Simulation summary

Compound  Case  Theory  Remark  Bader charge of the Sc atom [e]  Total Bader charge of the ligands [e]  Outward displacement of the Sc atom [Å]  Length of the Sc atom's shortest bond to the surface [Å]  Number of the Sc atom's remaining bonds to the surface
ScF3(100) at its fivefold site  top Sc atom (originally bonded to 5 F) carrying 1 OiPr (the surface has 1 F fewer), 1.62 nm² cell  r²SCAN+rVV10  includes a rearrangement of the surface  2.23  -0.61  0.01  1.95  4